La3Pu2Sb3 (lanthanum plutonium antimonide) [P6_3/mcm] by GGA-PBE → atomic volume 32 A^3/atom
perovskite CaZrS3 [Pnma] by r²SCAN → ρ_calc 3.39 g/cm3, formation energy ΔEcp relative to the most competing phases 29 meV atom⁻¹, cohesive energy 5.36 eV per atom
HfO2 (hafnium oxide) [Pmn2_1] by PBE0 → calculated band gap Eg 6.2 eV; vs lab value: HfO2 (phase not stated): band gap 5.9 eV
CsRb2BiF6 (cesium rubidium bismuth fluoride) [R3] by DD-r²SCANH with spin-orbit coupling → calculated band gap Eg 8.2 eV